Relaxed structures from a DFT study of these cases:
- In on Si's site with added H near the interface of Si3N4 on Si(001)
- In on Si's site near the interface of Si3N4 on Si(001)

They can include metastable forms and reference structures, such as a clean host or a free molecule. Learned potentials proposed many of the starting structures, and made any amorphous part.

A periodic cell (H19InN72Si162, charge -1, net moment 1 μB), relaxed in r2SCAN:
254
Lattice="11.5491 0 0 0 11.5491 0 0.5542 0.4135 28.1478" pbc="T T T"
N 6.86 3.528 0.022
Si 6.564 8.948 0.038
N 11.401 5.026 0.087
N 6.561 10.636 0.119
H 0.111 5.986 0.277
N 4.036 3.927 0.462
N 4.157 0.223 0.567
Si 9.713 0.459 0.793
Si 9.922 4.554 0.975
Si 9.717 8.468 0.968
Si 2.478 3.455 1.141
Si 5.639 3.793 1.207
Si 2.55 11.516 1.231
Si 2.805 7.72 1.306
Si 5.644 11.411 1.406
Si 5.2 7.827 1.524
Si 9.962 2.368 2.212
Si 2.119 5.659 2.326
Si 9.763 6.389 2.365
Si 5.875 5.805 2.49
Si 9.622 10.207 2.473
Si 5.985 1.914 2.567
Si 2.157 9.632 2.557
Si 2.26 1.801 2.698
Si 5.7 9.668 2.91
Si 8.024 2.162 3.708
Si 0.18 6.05 3.682
Si 7.859 6.047 3.749
Si 0.094 9.884 3.747
Si 0.194 2.144 3.779
Si 3.957 5.767 3.871
Si 7.805 9.845 3.926
Si 4.138 1.927 4.046
Si 3.828 9.728 4.205
Si 0.171 4.106 5.096
Si 7.911 4.078 5.097
Si 0.163 7.924 5.112
Si 0.151 0.218 5.179
Si 7.865 0.266 5.194
Si 7.829 7.884 5.209
Si 4.034 3.925 5.289
Si 3.936 7.694 5.3
Si 3.991 0.115 5.477
Si 6.006 4.029 6.548
Si 9.808 4.057 6.492
Si 9.792 7.856 6.493
Si 9.774 0.17 6.557
Si 2.049 4.027 6.55
Si 2.009 7.843 6.592
Si 5.915 7.834 6.579
Si 2 0.196 6.671
Si 5.997 0.18 6.668
Si 9.773 2.135 7.871
Si 2.037 5.931 7.941
Si 5.953 5.932 7.944
Si 9.788 5.966 7.884
Si 9.771 9.754 7.887
Si 2.02 2.145 7.968
Si 5.959 2.14 7.963
Si 5.955 9.748 7.956
Si 2.051 9.76 7.955
Si 3.992 2.148 9.28
Si 7.891 2.146 9.299
Si 11.64 2.121 9.292
Si 11.671 5.946 9.286
Si 3.992 5.951 9.271
Si 7.883 5.962 9.281
Si 7.877 9.715 9.305
Si 11.665 9.745 9.281
Si 4.004 9.769 9.291
Si 4.007 0.177 10.583
Si 11.632 4.048 10.636
Si 7.9 11.703 10.555
Si 11.684 11.695 10.579
Si 3.981 4.065 10.665
Si 7.865 4.088 10.677
Si 4.002 7.839 10.687
Si 7.842 7.813 10.739
Si 11.672 7.843 10.682
Si 2.063 0.185 11.908
Si 5.976 0.193 11.868
Si 2.004 4.034 11.954
Si 5.919 4.094 12.014
Si 2.057 7.881 12.037
Si 9.788 11.665 11.952
Si 9.774 4.06 12.067
Si 5.888 7.813 12.127
Si 9.778 7.784 12.094
Si 2.032 2.099 13.236
Si 5.99 2.107 13.19
Si 9.799 2.052 13.264
Si 1.856 5.923 13.334
Si 9.793 9.755 13.349
Si 2.077 9.861 13.328
Si 5.974 9.873 13.276
Si 5.898 5.885 13.604
Si 9.79 5.909 13.573
H 3.092 5.859 14.372
Si 7.864 2.016 14.507
Si 11.71 2.017 14.565
Si 4.056 10.036 14.592
Si 7.864 9.736 14.681
Si 11.712 9.779 14.71
In 4.033 2.295 14.762
Si 7.831 5.837 14.927
Si 11.723 5.914 14.973
Si 4.414 5.933 15.519
Si 7.847 11.724 15.921
Si 4.208 8.277 16.039
Si 11.673 11.729 16.016
Si 7.87 3.73 16.075
Si 11.763 3.775 16.089
Si 7.79 7.859 16.157
Si 0.332 7.972 16.233
Si 4.044 11.755 16.22
Si 4.062 3.87 16.766
H 9.649 9.78 17.141
Si 9.7 0.672 17.271
Si 9.822 3.153 17.273
Si 9.775 8.289 17.299
Si 2.398 8.692 17.418
Si 6.06 11.676 17.438
Si 2.022 11.769 17.422
Si 5.976 8.565 17.535
Si 6.193 3.213 17.678
Si 1.855 3.319 17.759
N 6.195 10.139 18.277
N 2.095 10.234 18.301
N 6.329 1.541 18.485
N 1.645 1.635 18.499
N 2.8 7.449 18.584
H 6.38 6.625 18.78
N 5.705 7.388 18.797
N 9.833 3.994 18.877
H 11.613 7.185 18.914
N 6.694 4.341 18.973
N 1.358 4.534 18.965
H 6.967 10.114 18.956
Si 4.214 6.854 19.439
Si 9.933 11.152 19.397
N 4.054 5.123 19.479
N 11.132 9.884 19.471
Si 1.378 7.338 19.562
Si 9.83 8.704 19.613
Si 8.263 4.063 19.684
Si 11.355 4.248 19.767
Si 1.24 10.143 19.822
Si 0.792 1.363 20.053
N 8.751 10.069 20.122
N 10.675 0.866 20.229
Si 6.45 1.684 20.229
Si 5.412 4.312 20.206
Si 2.497 4.904 20.279
H 10.055 1.656 20.375
N 7.859 2.614 20.632
N 1.635 8.732 20.588
N 5.14 2.713 20.714
N 0.515 2.919 20.666
N 1.768 6.336 20.842
N 1.589 11.534 20.834
H 4.011 10.246 20.879
N 9.313 7.757 20.997
H 6.157 8.686 21.015
N 8.42 5.044 21.102
N 4.178 7.187 21.217
N 10.975 5.067 21.281
N 6.011 0.562 21.518
H 6.539 5.809 21.63
Si 2.596 7.728 21.553
Si 8.364 9.213 21.601
N 5.81 5.108 21.694
Si 9.618 6.147 21.691
N 6.637 9.214 21.744
N 3.111 4.375 21.828
N 4.002 10.395 21.89
Si 11.266 3.484 22.049
Si 8.32 3.587 22.005
Si 4.904 1.797 22.158
Si 4.306 5.707 22.223
Si 2.666 11.473 22.236
Si 5.716 10.57 22.292
N 3.19 1.574 22.368
N 9.805 2.778 22.4
H 11.609 8.743 22.47
Si 2.521 3.105 22.84
H 11.036 11.571 22.798
N 11.322 7.972 23.062
N 2.427 8.076 23.139
N 0.837 3.037 23.223
N 8.977 9.536 23.236
N 9.304 6.414 23.427
N 8.004 3.802 23.719
N 5.455 2.034 23.82
Si 9.829 8.082 23.833
N 2.115 10.837 23.818
N 10.904 11.521 23.809
N 8.234 0.94 23.86
Si 9.118 2.41 23.912
N 4.229 5.946 23.929
Si 1.117 7.43 23.947
N 6.065 10.818 24.005
N 1.367 5.787 24.097
H 4.448 7.92 24.246
Si 9.24 11.077 24.177
Si 2.682 9.247 24.333
Si 6.599 0.879 24.442
N 3.092 3.526 24.383
H 0.602 5.268 24.519
Si 8.403 5.321 24.482
Si 2.835 5.2 24.748
N 4.315 8.816 24.705
Si 11.993 2.739 24.841
Si 0.809 11.536 24.774
N 7.053 6.294 24.892
Si 5.506 5.634 25.024
N 10.288 2.499 25.085
Si 4.478 2.793 25.07
N 1.417 8.43 25.345
Si 5.572 9.766 25.287
N 1.303 1.481 25.533
N 10.107 8.392 25.559
N 5.249 4.133 25.798
N 11.954 4.081 25.901
N 8.82 10.833 25.855
N 9.125 4.879 26.016
N 11.89 10.713 26.146
N 6.585 1.006 26.187
N 3.933 1.726 26.312
Si 10.317 3.717 26.256
N 6.993 8.835 26.279
Si 11.67 9.035 26.268
Si 6.778 7.072 26.446
Si 8.828 9.221 26.353
N 2.82 5.338 26.49
N 4.761 10.575 26.523
N 5.203 6.514 26.577
Si 2.314 1.713 26.936
Si 5.045 0.631 26.997
H 4.051 10.032 26.995
Si 8.009 11.935 27.027
Si 4.447 5.059 27.073
Si 1.422 4.573 27.157
H 10.281 3.255 27.64
Si 8.588 5.078 27.681
N 7.802 6.581 27.691
Si 12.001 11.078 27.823
N 9.038 1.331 27.893
N 2.06 3.177 27.932
H 2.978 8.318 28.023
N 11.607 9.249 28.032
N 2.042 11.88 27.988
H 7.753 2.974 28.111
H 8.395 7.309 28.077
N 8.846 8.999 28.062

A periodic cell (H19InN72Si162, charge -2), relaxed in r2SCAN:
254
Lattice="11.5491 0 0 0 11.5491 0 0.5542 0.4135 28.1478" pbc="T T T"
N 6.866 3.528 0.022
Si 6.573 8.946 0.041
N 11.407 5.027 0.078
N 6.574 10.634 0.126
H 0.12 5.986 0.27
N 4.041 3.933 0.457
N 4.166 0.225 0.57
Si 9.722 0.461 0.79
Si 9.931 4.557 0.973
Si 9.726 8.467 0.967
Si 2.482 3.463 1.136
Si 5.643 3.798 1.206
Si 2.557 11.522 1.233
Si 2.814 7.732 1.309
Si 5.654 11.414 1.409
Si 5.208 7.835 1.532
Si 9.969 2.374 2.209
Si 2.126 5.67 2.325
Si 9.772 6.393 2.363
Si 5.881 5.81 2.492
Si 9.629 10.211 2.468
Si 5.99 1.922 2.568
Si 2.164 9.643 2.562
Si 2.266 1.812 2.695
Si 5.708 9.678 2.918
Si 8.029 2.179 3.707
Si 0.188 6.065 3.682
Si 7.866 6.061 3.749
Si 0.099 9.899 3.748
Si 0.2 2.16 3.778
Si 3.962 5.782 3.872
Si 7.815 9.863 3.93
Si 4.142 1.944 4.046
Si 3.834 9.745 4.209
Si 0.177 4.123 5.096
Si 7.918 4.095 5.099
Si 0.169 7.94 5.112
Si 0.155 0.237 5.179
Si 7.874 0.288 5.197
Si 7.837 7.901 5.21
Si 4.037 3.942 5.291
Si 3.941 7.711 5.303
Si 3.993 0.135 5.48
Si 6.011 4.051 6.549
Si 9.816 4.082 6.495
Si 9.8 7.88 6.495
Si 9.784 0.202 6.564
Si 2.052 4.048 6.553
Si 2.012 7.862 6.595
Si 5.921 7.855 6.58
Si 2 0.218 6.674
Si 6.001 0.204 6.666
Si 9.79 2.168 7.885
Si 2.039 5.953 7.947
Si 5.956 5.954 7.945
Si 9.796 5.992 7.889
Si 9.778 9.783 7.883
Si 2.022 2.168 7.972
Si 5.963 2.163 7.965
Si 2.051 9.783 7.956
Si 5.957 9.774 7.953
Si 3.993 2.175 9.28
Si 7.897 2.172 9.299
Si 11.657 2.17 9.318
Si 3.994 5.977 9.275
Si 7.888 5.989 9.279
Si 11.675 5.976 9.298
Si 7.882 9.743 9.296
Si 4.005 9.798 9.288
Si 11.665 9.776 9.286
Si 4.006 0.206 10.583
Si 7.904 0.178 10.553
Si 11.689 0.182 10.583
Si 3.979 4.088 10.667
Si 7.871 4.113 10.673
Si 11.664 4.099 10.68
Si 7.837 7.846 10.73
Si 3.991 7.874 10.683
Si 11.674 7.878 10.69
Si 2.064 0.242 11.914
Si 5.979 0.216 11.863
Si 2.039 4.135 12.015
Si 5.922 4.127 12.002
Si 2.054 7.917 12.048
Si 9.791 11.687 11.953
Si 9.773 4.077 12.071
Si 5.882 7.838 12.112
Si 9.767 7.795 12.088
Si 6.003 2.133 13.176
Si 2.057 2.161 13.24
Si 9.803 2.068 13.274
Si 9.796 9.766 13.341
Si 2.085 9.916 13.324
Si 5.958 9.898 13.274
Si 2.042 6.022 13.462
Si 5.771 5.92 13.576
Si 9.741 5.919 13.576
Si 7.864 2.014 14.515
Si 11.726 2.045 14.562
Si 4.052 10.125 14.613
Si 7.86 9.731 14.662
Si 11.715 9.797 14.705
In 4.07 2.371 14.777
Si 7.744 5.802 14.908
Si 11.728 5.936 14.936
Si 3.805 5.99 15.043
Si 4.105 8.254 15.909
Si 7.846 11.704 15.919
Si 11.685 11.748 16.008
Si 7.81 3.71 16.101
Si 11.756 3.808 16.082
Si 7.772 7.83 16.113
Si 4.072 0.291 16.241
Si 11.851 7.976 16.227
Si 4.106 4.01 16.731
H 5.152 5.097 17.021
H 9.6 9.769 17.145
Si 9.704 0.676 17.258
Si 9.803 3.164 17.251
Si 9.74 8.277 17.288
Si 5.908 8.459 17.432
Si 2.383 8.681 17.392
Si 2.039 11.786 17.413
Si 6.074 11.601 17.461
Si 6.139 3.045 17.715
Si 1.881 3.35 17.728
N 6.13 10.019 18.214
N 2.098 10.232 18.278
N 1.654 1.648 18.491
N 6.436 1.384 18.566
H 6.323 6.504 18.645
N 2.796 7.432 18.562
N 5.688 7.298 18.719
N 9.823 3.966 18.881
H 11.604 7.177 18.918
H 6.88 9.952 18.911
N 6.688 4.248 18.977
N 1.344 4.534 18.96
Si 4.206 6.808 19.402
Si 9.935 11.145 19.382
N 4.039 5.078 19.483
Si 1.381 7.324 19.548
N 11.132 9.871 19.462
Si 9.828 8.695 19.603
Si 8.25 4.019 19.69
Si 11.346 4.231 19.756
Si 1.247 10.134 19.798
Si 0.801 1.36 20.034
N 8.753 10.061 20.123
N 10.684 0.855 20.221
Si 5.402 4.247 20.186
Si 6.491 1.615 20.272
Si 2.483 4.882 20.277
H 10.064 1.647 20.353
N 1.646 8.725 20.572
N 5.154 2.649 20.716
N 7.874 2.581 20.676
N 0.52 2.91 20.665
N 1.774 6.329 20.836
N 1.599 11.523 20.819
H 4.026 10.212 20.887
N 9.316 7.746 20.995
N 8.415 5.027 21.101
H 6.139 8.619 21.078
N 4.192 7.166 21.19
N 10.975 5.056 21.275
Si 2.612 7.718 21.532
N 6.034 0.527 21.574
H 6.545 5.745 21.596
Si 8.367 9.2 21.593
N 5.804 5.059 21.676
Si 9.614 6.132 21.679
N 3.104 4.356 21.827
N 6.64 9.186 21.762
N 4.007 10.373 21.896
Si 11.275 3.478 22.046
Si 8.326 3.577 22.018
Si 4.912 1.767 22.169
Si 4.313 5.683 22.199
Si 2.668 11.457 22.223
Si 5.72 10.539 22.315
N 3.196 1.552 22.382
N 9.817 2.783 22.421
H 11.613 8.72 22.438
Si 2.527 3.086 22.84
H 11.04 11.569 22.797
N 11.33 7.969 23.057
N 2.439 8.066 23.124
N 0.843 3.024 23.223
N 8.983 9.53 23.234
N 9.31 6.405 23.424
N 8.007 3.795 23.734
N 5.46 2.02 23.832
Si 9.836 8.075 23.823
N 2.117 10.824 23.812
N 10.91 11.517 23.808
N 8.241 0.932 23.869
Si 9.124 2.403 23.924
N 4.241 5.934 23.912
Si 1.126 7.42 23.93
N 6.07 10.799 24.026
N 1.376 5.778 24.086
Si 9.247 11.068 24.175
H 4.45 7.908 24.254
Si 2.686 9.236 24.321
Si 6.603 0.864 24.445
N 3.1 3.515 24.382
H 0.611 5.259 24.505
Si 8.414 5.316 24.483
Si 2.845 5.192 24.734
N 4.316 8.806 24.711
Si 11.996 2.729 24.84
Si 0.818 11.528 24.768
N 7.062 6.288 24.893
Si 5.513 5.628 25.013
N 10.293 2.487 25.099
Si 4.486 2.786 25.072
N 1.422 8.418 25.333
Si 5.572 9.752 25.304
N 1.31 1.473 25.532
N 10.114 8.384 25.555
N 5.255 4.131 25.796
N 11.961 4.076 25.895
N 8.829 10.826 25.858
N 9.136 4.879 26.02
N 11.904 10.704 26.142
N 6.591 0.996 26.192
N 3.941 1.721 26.316
Si 10.326 3.713 26.258
N 6.997 8.829 26.286
Si 11.679 9.026 26.26
Si 6.783 7.065 26.445
Si 8.836 9.213 26.352
N 2.826 5.336 26.478
N 4.764 10.565 26.538
N 5.206 6.513 26.568
Si 2.32 1.711 26.934
Si 5.051 0.625 27.001
H 4.046 10.03 27.009
Si 8.018 11.93 27.029
Si 1.429 4.573 27.148
Si 4.451 5.059 27.064
H 10.296 3.261 27.647
Si 8.596 5.077 27.682
N 7.803 6.576 27.693
Si 12.009 11.073 27.818
N 9.045 1.332 27.89
N 2.067 3.178 27.927
H 2.991 8.333 28.026
N 11.615 9.244 28.027
N 2.049 11.879 27.989
H 7.757 2.973 28.114
H 8.395 7.307 28.078
N 8.854 8.992 28.061

A periodic cell (H19InN72Si162), relaxed in r2SCAN:
254
Lattice="11.5491 0 0 0 11.5491 0 0.5542 0.4135 28.1478" pbc="T T T"
N 6.872 3.534 0.024
Si 6.576 8.955 0.046
N 11.416 5.034 0.079
N 6.578 10.643 0.127
H 0.123 5.998 0.254
N 4.048 3.936 0.455
N 4.174 0.233 0.574
Si 9.73 0.467 0.784
Si 9.941 4.569 0.977
Si 9.73 8.47 0.971
Si 2.491 3.467 1.135
Si 5.649 3.807 1.204
Si 2.566 11.528 1.237
Si 2.822 7.742 1.307
Si 5.663 11.427 1.41
Si 5.214 7.848 1.537
Si 9.982 2.385 2.203
Si 2.137 5.679 2.317
Si 9.783 6.406 2.365
Si 5.891 5.822 2.486
Si 9.64 10.224 2.464
Si 6.003 1.935 2.568
Si 2.177 9.652 2.564
Si 2.28 1.822 2.696
Si 5.722 9.693 2.92
Si 8.047 2.196 3.703
Si 0.204 6.086 3.673
Si 7.877 6.077 3.742
Si 0.113 9.92 3.739
Si 0.215 2.183 3.769
Si 3.974 5.798 3.864
Si 7.831 9.882 3.929
Si 4.158 1.961 4.043
Si 3.848 9.763 4.208
Si 0.196 4.149 5.084
Si 7.938 4.117 5.091
Si 0.189 7.962 5.099
Si 0.179 0.262 5.162
Si 7.899 0.308 5.194
Si 7.854 7.917 5.2
Si 4.055 3.962 5.283
Si 3.959 7.727 5.294
Si 4.014 0.154 5.476
Si 2.071 4.076 6.541
Si 6.03 4.077 6.535
Si 9.839 4.117 6.483
Si 9.822 7.903 6.479
Si 9.819 0.234 6.552
Si 2.032 7.887 6.582
Si 5.94 7.877 6.567
Si 2.019 0.245 6.661
Si 6.024 0.228 6.657
Si 5.989 2.192 7.949
Si 9.822 2.207 7.866
Si 2.062 5.981 7.935
Si 5.979 5.98 7.933
Si 9.824 6.026 7.881
Si 2.074 9.809 7.939
Si 5.985 9.797 7.937
Si 9.817 9.809 7.859
Si 2.044 2.198 7.956
Si 4.017 2.207 9.256
Si 7.93 2.21 9.271
Si 11.684 2.211 9.306
Si 4.018 6.014 9.26
Si 7.912 6.031 9.262
Si 11.706 6.015 9.294
Si 4.029 9.831 9.263
Si 7.926 9.787 9.26
Si 11.695 9.792 9.274
Si 7.936 0.217 10.518
Si 11.689 0.21 10.541
Si 4.025 0.241 10.554
Si 4.008 4.121 10.643
Si 7.922 4.149 10.644
Si 11.694 4.141 10.676
Si 4.025 7.917 10.665
Si 7.901 7.907 10.693
Si 11.721 7.907 10.706
Si 6.006 0.268 11.815
Si 2.063 0.255 11.853
Si 5.966 4.185 11.95
Si 9.807 11.702 11.929
Si 2.081 4.18 12.011
Si 5.947 7.966 12.043
Si 9.805 4.093 12.068
Si 9.805 7.808 12.09
Si 2.117 7.969 12.072
Si 6.077 2.184 13.128
Si 1.972 2.163 13.175
Si 9.813 2.074 13.256
Si 9.802 9.786 13.318
Si 2.1 9.995 13.334
Si 5.971 10.004 13.28
Si 5.948 6.042 13.445
Si 2.102 6.061 13.498
Si 9.815 5.92 13.586
Si 7.89 2.013 14.517
In 4.038 2.504 14.533
Si 11.706 2.031 14.577
Si 4.056 10.444 14.61
Si 7.875 9.759 14.652
Si 11.711 9.792 14.681
Si 4.045 6.427 14.821
Si 7.806 5.84 14.903
Si 11.79 5.922 14.981
Si 4.135 8.569 15.931
Si 7.857 11.71 15.93
H 4.061 5.483 15.977
Si 11.64 11.715 15.996
Si 7.851 3.713 16.081
Si 11.776 3.765 16.115
Si 7.786 7.865 16.105
Si 11.843 7.981 16.215
Si 4.033 0.47 16.536
Si 4.013 2.903 16.988
H 9.617 9.778 17.153
Si 9.701 0.668 17.303
Si 9.811 3.149 17.283
Si 9.744 8.286 17.297
Si 2.344 8.657 17.396
Si 5.942 8.496 17.452
Si 6.138 11.593 17.533
Si 1.904 11.703 17.491
Si 6.28 3.003 17.745
Si 1.754 3.103 17.842
N 6.198 10.02 18.276
N 2.036 10.167 18.313
N 2.768 7.376 18.507
N 6.55 1.39 18.588
N 1.414 1.487 18.577
H 6.311 6.487 18.593
N 5.639 7.251 18.624
N 9.812 3.955 18.896
H 11.598 7.11 18.878
N 6.688 4.232 18.964
N 1.348 4.4 18.977
H 6.952 9.95 18.975
N 4.036 5.017 19.415
Si 4.179 6.754 19.357
Si 1.366 7.268 19.524
N 11.084 9.858 19.498
Si 9.874 11.121 19.453
Si 9.787 8.673 19.616
Si 8.254 4.017 19.725
Si 11.331 4.181 19.794
Si 1.197 10.081 19.848
N 8.682 10.016 20.112
Si 0.66 1.266 20.165
Si 5.383 4.213 20.178
Si 6.509 1.606 20.314
Si 2.499 4.819 20.256
N 10.555 0.774 20.409
H 9.943 1.553 20.632
N 1.618 8.652 20.555
N 5.138 2.61 20.692
N 7.86 2.598 20.715
N 0.447 2.849 20.708
N 1.777 6.263 20.792
H 4.02 10.213 20.887
N 1.534 11.455 20.886
N 9.295 7.727 20.999
N 8.409 5.032 21.119
N 4.177 7.119 21.145
H 6.1 8.57 21.128
N 10.972 5.043 21.286
Si 2.596 7.662 21.521
N 6.029 0.5 21.572
N 5.797 5.032 21.647
H 6.54 5.716 21.565
Si 8.338 9.169 21.618
Si 9.618 6.129 21.701
N 3.116 4.313 21.807
N 6.615 9.149 21.79
N 3.997 10.358 21.898
Si 11.255 3.479 22.091
Si 8.303 3.597 22.063
Si 4.892 1.738 22.169
Si 4.313 5.654 22.194
Si 5.707 10.515 22.334
Si 2.654 11.423 22.255
N 3.176 1.526 22.372
N 9.791 2.804 22.459
H 11.61 8.74 22.482
Si 2.519 3.063 22.847
H 11.039 11.549 22.806
N 11.323 7.948 23.046
N 2.436 8.04 23.109
N 0.838 3.013 23.242
N 8.981 9.52 23.234
N 9.315 6.396 23.436
N 5.452 2.005 23.82
N 7.98 3.799 23.769
Si 9.838 8.068 23.838
N 2.119 10.8 23.832
N 10.912 11.506 23.818
N 8.234 0.927 23.869
N 4.248 5.918 23.897
Si 1.12 7.398 23.926
Si 9.103 2.403 23.959
N 6.063 10.789 24.033
N 1.378 5.755 24.071
Si 9.247 11.065 24.181
H 4.461 7.894 24.257
Si 2.686 9.205 24.324
Si 6.598 0.853 24.448
N 3.106 3.504 24.375
H 0.622 5.238 24.512
Si 8.412 5.321 24.508
Si 2.849 5.179 24.73
N 4.318 8.793 24.708
Si 0.82 11.515 24.782
Si 11.987 2.716 24.86
N 7.064 6.299 24.897
Si 5.519 5.627 25.013
N 10.282 2.482 25.123
Si 4.49 2.779 25.072
N 1.417 8.395 25.326
Si 5.567 9.743 25.316
N 1.311 1.463 25.539
N 10.114 8.383 25.561
N 5.259 4.128 25.789
N 11.961 4.072 25.901
N 8.83 10.825 25.86
N 9.144 4.889 26.034
N 6.59 0.995 26.19
N 11.915 10.688 26.152
N 3.942 1.718 26.315
Si 10.326 3.718 26.276
N 6.995 8.832 26.294
Si 11.684 9.012 26.268
Si 8.837 9.215 26.359
N 2.829 5.329 26.47
Si 6.779 7.069 26.453
N 4.758 10.561 26.544
N 5.202 6.512 26.562
Si 2.324 1.708 26.94
Si 5.052 0.622 27.003
H 4.037 10.033 27.016
Si 8.021 11.935 27.029
Si 4.454 5.056 27.061
Si 1.433 4.573 27.15
H 10.302 3.274 27.667
Si 8.6 5.088 27.695
N 7.798 6.582 27.702
Si 12.018 11.066 27.826
N 9.051 1.338 27.887
N 2.072 3.179 27.931
H 2.998 8.347 28.025
N 11.624 9.233 28.036
N 2.055 11.879 27.997
H 7.764 2.979 28.116
H 8.387 7.316 28.086
N 8.856 8.997 28.068
